{"formula": "Cs3Mn2VO8", "sg": "No. 164", "xc": "PBE+U", "E_f [eV per atom]": -1.83}
{"formula": "ordered ZrSi0.5Ge0.5O4", "sg": "No. 82", "xc": "PBEsol", "E_f [eV per atom]": -2.95}
{"formula": "IrNi2Si6", "sg": "No. 164", "xc": "PET-OMat-S (machine-learned potential)", "E_f [eV per atom]": -0.39}
{"formula": "Ca3SiS", "sg": "P3m1", "xc": "MACE-MPA-0 (machine-learned potential)", "E_f [eV per atom]": -0.82}